DFT results

## CrTa₂F₁₂ (P1̄)
r2SCAN+U+rVV10 results
effective mass of electrons: 18.00 mₑ

## CaYAgTe₂Se (Cmcm)
r2SCAN+rVV10 results
effective mass of electrons: 0.66 mₑ

## BaSrCaWO6 (P-1)
r2SCAN results
effective mass of electrons: 1.00 mₑ

## C4H6N4O3S2 (P-1)
r2SCAN+rVV10 results
effective mass of electrons: 3.40 mₑ

## (O₂)Bi₂F₆ (Cmce)
r2SCAN+rVV10 results
effective mass of electrons: 7.80 mₑ

## Fe2VS3 (P21/m)
r2SCAN+rVV10 results
effective mass of electrons: 7.10 mₑ

## CsCoRuCl6 (C2)
r2SCAN+U+rVV10 results
effective mass of electrons: 28.00 mₑ

## C₁₆H₁₅FO₄ (P1̄)
r2SCAN+rVV10 results
effective mass of electrons: 10.00 mₑ

## CoPa₂S₆ (P2₁/c)
r2SCAN results
effective mass of electrons: 2.90 mₑ

## KNa₂BS₃ (Pmmn)
r2SCAN+rVV10 results
effective mass of electrons: 1.50 mₑ

## GdIrZn₄ (F4̄3m)
r2SCAN results
effective mass of electrons: 1.20 mₑ

## ZrVBr₆ (P3̄1m)
r2SCAN+U+rVV10 results
effective mass of electrons: 1.70 mₑ

## Sb₅(PO₄)₆ (P1)
r2SCAN results
effective mass of electrons: 17.00 mₑ

## BiCoSe (P2₁3)
r2SCAN results
effective mass of electrons: 2.10 mₑ

## C9H14N2O6 (P21)
r2SCAN+rVV10 results
effective mass of electrons: 8.40 mₑ

## TlPdH2F8 (P-1)
r2SCAN+rVV10 results
effective mass of electrons: 1.10 mₑ